formula & system & method & remark & interatomic distance between bonded C and F atoms [Å] & d_C-C [Å] & C(adsorbate)-N(surface) bond distance [Å] & vertical distance above the highest heavy atom of the adsorbate-free surface [Å] \\
\hline
bare AlN(10-10) & C atom (in C4F3; bonded to F and C, and to N of the surface) of reacted hexafluorobutadiene (split into 3 × F (on Al) and C4F3 (on Al and N)), coverage 1.08 per nm² & r2SCAN+rVV10 & other products may be lower & 1.30 & 1.54 & 1.27 & 1.2 \\